r2SCAN+D3(BJ)-ATM predicts that the (010) surface of In2PAs (space group Cm) (10.6 Å film) has a calculated lowest direct bandgap of 1.204 eV.
PBEsol predicts that MnGdSi (space group P4/nmm) has an atomic volume of 17.9 Å3/atom.
HSE06 gives the (010) surface of Tl4SSe (space group C2/m) (4.4 Å film) a calculated band gap of 1.71 eV.
PET-MAD-S 1.6+D3(BJ) (machine-learned potential) predicts that Ag$_4$Sr$_2$TeS$_3$ (space group Amm2) has a maximum zone-centre phonon frequency ω$_{max}$ of the modelled cell of 277.0 cm^-1.
r2SCAN gives the neutral zinc vacancy ($\mathrm{V_{Zn}}$) in ZnBeTe$_2$ (space group P$\bar{4}$m2) (32-atom host supercell) (remark: doubtful: the moment doesn't fit the electron count, so bands are partly filled on this k-mesh) a net spin magnetization integrated over the cell of 0.889 μ_B and a largest on-site spin moment of 0.088 μ_B.
LDA predicts that the (001) face of AlBiO$_3$ (space group Pcca) (thickness t = 19.6 Å) (remark: doubtful: it includes the strain energy of another functional's geometry) has an E$_{surf}$ of 1.72 J/m².
HSE06 predicts that Bi$_2$AgNi (space group P$\bar{3}$m1) has an electronic density of states near the Fermi level (within about 0.2 eV) of 0.313 states/eV per atom and a mean Fermi velocity ⟨v$_F$⟩ of 8.847 10⁵ m/s.
vdW-DF2 predicts that Mn substituting for Ru in NaBa3Ru2O9 (space group P63/mmc) (1 in 4) (remark: not the ground state; doubtful: it includes the strain energy of another functional's geometry) has a substitution energy E$_{sub}$ of -2.55 eV.
r2SCAN+SOC predicts that the neutral platinum vacancy ($\mathrm{V_{Pt}}$) (site 2 of 3) in Pt$_3$B (space group P222$_1$) (Pt-rich limit, 32-atom supercell) (remark: doubtful: it includes the strain energy of another functional's geometry) has a ΔE$_f$ of 1.13 eV.
r2SCAN predicts that Sc substituting for V in B2 VRu (space group Pm-3m) (1 in 16) has a substitution energy E$_{sub}$ of -0.87 eV.
HSE06 gives a 2D slab of Pb$_2$CaBr$_6$ an electron affinity (EA) of 3.64 eV.
HSE06 predicts that a lithium substitutional on niobium ($\mathrm{Li_{Nb}}$) in Nb$_3$Te (space group Pm$\bar{3}$n) (8.33% Li-doped) has an electronic density of states near the Fermi level (within about 0.4 eV) of 0.445 states/eV per atom.
PET-OMat-S (machine-learned potential) predicts that CuAgBaSb$_2$ (space group P4/nmm) has a C44 of 27.44 GPa, a VRH Poisson's ratio of 0.315, a speed of sound (longitudinal, polycrystalline) of 3.416 km/s, an aggregate shear-wave velocity V$_S$ of 1.775 km/s and a Debye temperature from elastic constants of 200.6 K.
r2SCAN predicts that Si substituting for C in V3C (space group Cmcm) (1 in 6) has a substitution energy E$_{sub}$ of 1.30 eV.
r2SCAN gives the (10$\bar{1}$0) face of In$_4$Ag$_2$PdBa (space group R$\bar{3}$m) (thickness t = 5.4 Å) an electronic density of states near the Fermi level (within about 0.2 eV) of 0.437 states/eV per atom.
rVV10 gives a sheet of Ti2VSe6 (space group C2/m) (1 layer) a formation energy of -0.82 eV/atom.
r2SCAN gives the (001) face of potassium hexabromoiridate(IV) (K$_2$IrBr$_6$) (space group C2/m) (thickness t = 5.9 Å) a mean NN distance of 2.674 angstrom, a geometric slab thickness excluding atomic radii of 3.095 angstrom and a minimum atomic pair distance r$_{min}$ of 2.467 angstrom.
HSE06 gives the (110) face of cubic double perovskite InKCs$_2$Cl$_6$ (thickness t = 7.7 Å) a calculated band gap of 4.97 eV.
PBEsol gives the (100) surface of ScNbPt2Sn2 (space group Pmn21) (8.8 Å film) an E$_{surf}$ of 1.82 J/m².
r2SCAN+D3(BJ)-ATM+SOC gives the neutral gallium vacancy ($\mathrm{V_{Ga}}$) (site 2 of 5) in AlGa$_7$Sb$_8$ (space group Pmm2) (32-atom cell, chemical potentials of the pure elements) (remark: doubtful: it includes the strain energy of another functional's geometry) a ΔE$_f$ of 2.45 eV.
r2SCAN predicts that the (110) face of Fe$_2$GeSi (space group P4/mmm) (thickness t = 7.9 Å) has an E$_{surf}$ of 1.44 J/m².
HISS predicts that a (001) film of Au4Cu2Zn3 (about 12 Å thick (on the ordered crystal's own axes)) has a vacuum work function of 4.49 eV.
HSE06 predicts that the (100) face of Zn$_9$CaSr$_2$ (space group C2/m) (thickness t = 9.0 Å) (remark: doubtful: it includes the strain energy of another functional's geometry) has an E$_{surf}$ of 0.62 J/m².
r2SCAN predicts that Ir4AgCu (space group Amm2) has an electronic density of states near the Fermi level (within about 0.4 eV) of 1.125 states/eV per atom.
r2SCAN predicts that a cadmium substitutional on palladium ($\mathrm{Cd_{Pd}}$) (site 1 of 3) in ZnPd$_4$Sr$_2$P$_3$ (space group P$\bar{4}$m2) (1 in every 16 substituted) has a substitution energy E$_{sub}$ of 0.79 eV.
r2SCAN gives the (11$\bar{2}$0) face of Sc$_2$LaNO$_2$ (space group P$\bar{3}$m1) (thickness t = 6.4 Å) an E$_{surf}$ of 1.92 J/m².
PBEsol predicts that the (010) face of SnAg$_5$Se$_6$ (space group C2/m) (thickness t = 5.8 Å) has a vacuum work function of 4.82 eV.
HSE12 predicts that a calcium substitutional on lanthanum ($\mathrm{Ca_{La}}$) (18-fold site) in Pd$_3$CoLa$_2$Ge$_4$ (space group P4mm) (1 in every 8 substituted) has an electronic density of states near the Fermi level (within about 0.4 eV) of 0.426 states/eV per atom.
sX-LDA predicts that Al$_2$Cu$_2$SeTe$_3$ (space group Cm) has a calculated band gap of 0.97 eV.
TASK predicts that Cd3ZnS3Te (space group R3m) has a hole effective mass (harmonic mean over directions) of 0.424 m0.
PBEsol predicts that a sheet of PtVMoSe6 has a vacuum work function of 5.39 eV.
SevenNet-l3i5 (machine-learned potential) predicts that V4W3Cr (space group P4/mmm) (remark: without LO-TO splitting) has a top zone-centre optical mode of 236 cm^-1.